First-principles data

formula  symmetry  system  functional  remark  ΔE$_f$ [eV]
RhZr$_6$Sb$_2$  P31m  neutral native Rh interstitial ($\mathrm{Rh_{i}}$), 27 atoms per supercell, pure elements as reference  optB88-vdW  doubtful: it includes the strain energy of another functional's geometry  1.35
Cd$_2$Mg$_2$S$_3$Te  Cmmm  neutral antisite Cd on the Mg sublattice ($\mathrm{Cd_{Mg}}$), 32 atoms per supercell, pure elements as reference  PBEsol  -  1.62
Hf$_2$Se$_3$  P2$_1$/m  neutral vacant Se site ($\mathrm{Va_{Se}}$) (5-fold site), 30-atom supercell, Se-rich conditions  HSE06  doubtful: it includes the strain energy of another functional's geometry  4.43
Al$_5$CoTa  P4/mmm  neutral vacant Ta site ($\mathrm{Va_{Ta}}$), 28 atoms per supercell, pure elements as reference  HSE06  doubtful: it includes the strain energy of another functional's geometry  -0.01
SnGa$_4$Zn$_3$Ca$_2$  P$\bar{4}$m2  neutral vacant Zn site ($\mathrm{Va_{Zn}}$) (8-fold site), 30 atoms per supercell, pure elements as reference  HSE06  doubtful: it includes the strain energy of another functional's geometry  0.47
Pd$_2$Co$_7$Fe$_3$  Pmmm  neutral H interstitial defect ($\mathrm{H_{i}}$), 36 atoms per supercell, pure elements as reference  PBEsol  -  -0.16
TiZrHf$_2$O$_8$  P$\bar{4}$2m  neutral F interstitial defect ($\mathrm{F_{i}}$), 24 atoms per supercell, pure elements as reference  r²SCAN+D3(BJ)  -  0.54
BiSnIn$_2$Au$_2$  R3m  neutral antisite Bi on the In sublattice ($\mathrm{Bi_{In}}$) (4-fold site), 24 atoms per supercell, pure elements as reference  r2SCAN  -  0.85
Ga$_2$Na$_2$GeS$_6$  Fdd2  neutral vacant S site ($\mathrm{Va_{S}}$) (site 3 of 3), 44 atoms per supercell, pure elements as reference  HSE06  -  1.75
Al$_4$Ni$_2$MoNb  P$\bar{4}$m2  neutral antisite Mo on the Al sublattice ($\mathrm{Mo_{Al}}$) (next to 4 Al, 2 Mo, 2 Nb and 4 Ni), 32 atoms per supercell, pure elements as reference  BEEF-vdW  doubtful: it includes the strain energy of another functional's geometry  0.77
Zn$_2$Co$_2$Ir$_2$TiHf  P$\bar{4}$m2  neutral vacant Ir site ($\mathrm{Va_{Ir}}$), 32 atoms per supercell, pure elements as reference  N12  doubtful: it includes the strain energy of another functional's geometry  2.38
In4AlSb5  I-4  neutral In interstitial, 40-atom cell, from the pure elements  MACE-MPA-0 (machine-learned potential)  -  1.23